Calculated properties

Task: estimate the rVV10 result for C7H8N4Te (space group P21, no. 4) ((010)-plane biaxial strain: -3%) (remark: doubtful).
Answer: average electron effective mass 3.90 m_0